DFT results

- NbP (niobium phosphide) (space group No. 187), (11-20) surface, 9.9 Å film: GGA-PBEsol surface energy 2.63 J/m²